First-principles data

Crystal & Space group & System & Method & Remark & Result \\
\hline
monoclinic HfO₂ & - & vacancy-Y pair (VO–YHf), on the O site with 3 Hf neighbours at a mean 2.08 Å, net spin 0 μB at charge -1 and 1 μB at charge -2 & DFT-r2SCAN & the pair isn't bound at some charges; one charge would lose its carrier to a band; such barriers missed their lab check, and real ones can be far lower & classical thermal barrier for electron capture from the 1D configuration-coordinate model, starting charge state -1 0.25 eV \\
decomposition of SiCl₄* to SiCl₃* + Cl* on Ni/Si-terminated NiSi(111) preloaded with 1.9 (EtCp)/nm² & - & 1.54 nm² cell & harmonic transition-state theory on r2SCAN+rVV10//rev-vdW-DF2 & the same calculation in rev-vdW-DF2 missed its lab check on clean surfaces' barriers; may be too fast, as any rise to the separated fragments isn't counted & log10(k1/s⁻¹), forward step, T = 200 °C 6.0; log10(k1/s⁻¹), forward step, T = 300 °C 7.1; log10(k1/s⁻¹), forward step, T = 400 °C 7.9; log10 of the reactive uptake coefficient at 300 °C, excluding site blocking by the layer -4.9 \\
gaseous Co(acac)(C2H4)⁺ & - & quartet, cation of: (acetylacetonato)(ethylene)cobalt & ωB97X-D3(BJ) & - & ZPVE 4.551 eV \\
Ir(100) with adsorbed H₂O & - & - & optB88-vdW//rev-vdW-DF2 & the same calculation in rev-vdW-DF2 missed its lab check & binding energy to the surface (negative if bound) -0.56 eV \\
clean Si(001) 2×1 & - & neutral S atom on Si's site, 2.36 nm² cell & rev-vdW-DF2//r2SCAN+rVV10 & r2SCAN+rVV10 missed its lab check; includes a rearrangement of the surface; the reference's carrier lies at the surface, so it depends on that one's depth & E_seg(9→4), site below a dimer row, negative = favourable -1.46 eV \\
amorphous In-Zn oxide (In:Zn = 1:1) & - & O atom (bonded to 2 In and 2 Zn; 3.61 Å from the defect) at an O vacancy holding two H (charge +2; as one H on metal and a hydroxyl; the missing O was bonded to 3 In and 1 Zn; nearest metals Zn at 1.8 Å, In at 2.2 Å, In at 2.3 Å, In at 2.8 Å and In at 3.0 Å) & HSE06 on r2SCAN geometries & such values missed their lab check; a learned potential made the glass & ¹⁷O quadrupolar coupling constant C_Q 1.87 MHz \\
decomposition of surface-bound BBr₂ to surface-bound BBr and bromine adatom on W(110) & - & - & rev-vdW-DF2 & - & dTS(B-Br), breaking bond 2.24 Å; absolute value of the transition-state imaginary frequency, frozen slab 41 cm⁻¹; net charge on the adsorbate at the saddle point (Bader partitioning) -0.91 e; ZPVE correction to the forward barrier height -0.01 eV \\
β-Si₃N₄(0001) slab with 6.0 NH₂ and 6.0 NH surface sites per nm² & - & reaction N-GaEt2* + NH3 + NH3 → N-GaEt(NH2)* + C2H6 + NH3 (co-reactant's ligand exchange; following N-H* + GaEt3 → N-GaEt2* + C2H6; the grafted Ga is bonded to one N and one NH2 of the surface), 1.50 nm² cell & r2SCAN+rVV10 & charges from the smooth valence density & Bader charge on the reacting Ga atom in the transition state 1.48 e; Bader charge on the reacting C atom in the transition state -0.34 e \\
bromine transfer to the surface (MoBr₄* → MoBr₃* + Br*) on Si-terminated Mo₃Si(110) with an initial Si adatom density of 8.9 nm⁻² & - & 1.35 nm² cell & RPBE//rev-vdW-DF2 & an adsorbed state may be short-lived; the saddle has no imaginary mode on a rigid slab & barrier height from the adsorbed reactant to the transition state 0.00 eV \\
TMS-functionalized α-cristobalite SiO₂(101) with 2.4 O-TMS and 2.4 OH per nm² & - & F atom (in F2Si; bonded to Si; one of 2 alike) of reacted SiF2 (turned into CH3F2Si (with CH3 from the slab, on Si)), coverage 0.61 per nm² & PBEsol ΔSCF on r2SCAN+rVV10 geometries & its lab check passed, but had no case like this; one of several forms of this termination; other products may be lower & BE(F 1s) relative to E_vac of the surface prior to adsorption (single-line experimental calibration) 691.26 eV \\
wurtzite AlN & - & Ti interstitial defect (Tiᵢ), charge +2, 2 unpaired electrons & DFT-PBEsol & - & on-site force constant of Ti along the softest direction 21.1 eV/Å²; intermediate principal value of the onsite force-constant tensor Φii of the titanium atom 25.0 eV/Å²; largest eigenvalue of the on-site force-constant matrix of Ti 25.3 eV/Å² \\
clean Si₀.₅Ge₀.₅(100)-p(2×2) with buckled dimers & - & etch step COF2(g) → COF (on 1 Ge and 1 Si) + F (on 1 Si) (COF2 breaking its C-F bond), 1.22 nm² cell & r2SCAN+rVV10 & one random arrangement of the alloy & change in zero-point energy from the separated reactants to the product 0.01 eV \\
amorphous LaAlO₃ network & - & reaction La-O + CH3OH → La-OCH3 + H-O of one molecule with one La-O bond, at one 2.68 Å bond picked as typical, with the attacked La bonded to 6 O, and the leaving O to 1 Al and 3 La at angles of 92°, 100° and 141° to the bond & transition-state theory on r2SCAN+rVV10 & not checked against measurements; a learned potential made the glass; other bonds change too; may be several orders of magnitude too high; the search is unsure in glasses with a metal; the attacked bond doesn't fully break; no tunnelling or back reaction & log₁₀ k (k in s⁻¹, from the reactant complex, 25 °C) -0.4; log10 of the reaction rate per bond in s⁻¹ at 25 °C, in equilibrium with the gas at 1 bar -43.2 \\
SiC & No. 216 & Sc substituting for Si at the Si core of a 30° Shockley partial, Burgers vector 1/6⟨112⟩, line along ⟨110⟩, glide plane (111), core structure: glide set, with its core atoms paired along the line, one defect per 12.3 Å of line & DFT-r2SCAN & - & distance between Sc and its closest neighboring atom at the core, charge +1 2.07 Å; Löwdin charge on Sc at the dislocation core in charge state +1 0.98 e; separation between the most favourable binding site and the centre of the dislocation core in charge state +1 0.6 Å; excess Voronoi volume of its most stable site in the clean dislocation core, for charge state +1 11.1 % \\
Nb_Hf near the a-HfO₂/a-SiO₂ interface & - & 0.2 Å into the amorphous HfO2 from interface 2, at a site bonded to 7 O, Fermi level at the VBM of amorphous HfO2, against bcc Nb and hcp Hf & DFT-HSE06 & one site in one model; a hybrid's energy for a metal is a doubtful reference; not checked against measurements & defect formation energy in charge state +1 0.06 eV; defect formation energy in charge state 0 3.18 eV \\
zb-GaN:Be,Hf with Be on 16.7% and Hf on 16.7% of cation sites & - & stress-free, one quasi-random Ga32Be8Hf8N48 cell & r2SCAN+rVV10 & not checked against measurements; sensitive to the k-mesh or electronic state & total energy relative to the wurtzite structure 22.0 meV per formula unit \\
monoclinic ZrO₂ (P21/c) alloyed with Sr and W at 6.25% and 6.25% of the metal sites, respectively & - & stress-free, one quasi-random Zr28Sr2W2O64 cell & DFT (LDA) & not checked against measurements & mean high-frequency relative permittivity 5.40 \\
ZnInGaO₄ & No. 160 & Na-for-Zn substitution (NaZn), ordered model, charge -1 & r2SCAN + T-matrix & not checked against measurements; the defect's scattering is probably a little low; a charged defect's resonance can depend on the cell's size; the change in the bonds probably reaches beyond the atoms calculated; the real, disordered material conducts heat much less well & lowest phonon scattering resonance frequency (sharp or broad) from phase-shift analysis 4.9 THz \\
hydrogen-passivated silicon (110) surface outside the reaction site & - & reaction Br* + H* → HBr(g) (recombinative desorption) at two top atoms that face each other across a trough (Si-Br and Si-H), 1.25 nm² cell & rev-vdW-DF2//r2SCAN+rVV10 & not checked against measurements & energy of reaction to the separated products 3.11 eV; E_rxn, adsorbed final state, no desorption 2.76 eV; desorption energy of the gas-phase product 0.35 eV \\
RuTi & No. 221 & Be diffusion via vacancies, on Ti's site, paired with a vacancy of Ti & optB86b-vdW on r2SCAN geometries & the same calculation in r2SCAN missed its lab check; may not be converged with the cell's size; an upper bound & Ea for diffusion at constant cv 3.06 eV \\
Nb₃Al & No. 223 & freestanding 0.42-nm-diameter nanowire oriented along the [100] direction, 4 atoms per repeat, as AlNb3 & PBEsol on rescaled r2SCAN geometries & - & electronic DOS per atom at the Fermi energy (smearing applied, Fermi energy in the bandgap) 0.0019 states/(eV atom) \\
amorphous Al2O3 on amorphous InGaZnO4 & - & O vacancy with added S (charge 0; 2.6 Å into the amorphous InGaZnO4 from the interface; nearest its centre are S at 0.0 Å, Ga at 2.2 Å and Zn at 2.3 Å) in a stack & PBEsol on HSE06 geometries & atoms' shifts narrowly missed their lab check; one small model of the interface & defect-induced O 1s BE shift in the initial-state approximation (one atom, 3.3 Å from the defect center) 0.06 eV; defect-induced O 1s BE shift in the initial-state approximation (one atom, 3.4 Å from the defect center) -0.03 eV; defect-induced O 1s BE shift in the initial-state approximation (one atom, 3.5 Å from the defect center) -0.03 eV \\
GaN & No. 186 & lattice Ga atom given an initial recoil energy, wurtzite structure, bonded to 4 N, 192-atom cell at 0 K, kicked along [0.91 -0.22 -0.69 -1], 48° from pointing at a bonded neighbour, on a line that passes 0.9 Å from the N atom 4.5 Å ahead, one trajectory after a recoil of 29.7 eV & HSE06 on r2SCAN geometries & not checked against measurements & trajectory maximum of E_pot − E_pot(perfect crystal) 23.36 eV \\
SiCl* → Cl* + Si* on Co/Si-terminated CoSi₂(110) & - & - & harmonic transition-state theory on optB88-vdW//rev-vdW-DF2 & the same calculation in rev-vdW-DF2 missed its lab check on barriers & log10(k1/s⁻¹), forward step, T = 200 °C 3.8; log10(k1/s⁻¹), forward step, T = 300 °C 5.4; log10(k1/s⁻¹), forward step, T = 400 °C 6.5; log10 of the backward rate constant in site⁻¹ s⁻¹ at 300 °C and unit coverages 8.4 \\